First-principles data

Q: What does DFT-r2SCAN give for Bi1 Er1 Ni1 (No. 216) (on the lattice of ScNiBi) (remark: doubtful)?
A: The density of electronic states g(E) within roughly 0.2 eV on either side of the Fermi level is 0.365 states/eV per atom and the spin polarization around the Fermi energy is -81.79 %.

Task: estimate the MACE-MPA-0 (machine-learned potential) result for Cd1 Cl1 Ni1 P1 (No. 119) (remark: without LO-TO splitting).
Answer: highest phonon wavenumber at q = 0 (without LO–TO splitting) 361 cm⁻¹